Calculated properties

Calculations on AlInPSb (space group Pmm2, no. 25) with GGA-PBEsol yield an E_form of 0.12 eV/atom.